First-principles data

| compound | space group | system | theory | free path beyond which half of the heat is carried at 300 K by the Boltzmann equation in a learned potential [nm] |
|---|---|---|---|---|
| ordered BaTe0.8Se0.2 | I4/m | temperature: 300 | Boltzmann equation in PET-OMat (on a structure that the potential relaxed and DFT didn't) | 20.9 |
| KCuTiSe3 | Cmc2_1 | temperature: 300 | Boltzmann equation in PET-MAD (on a structure that the potential relaxed and DFT didn't) | 9.2 |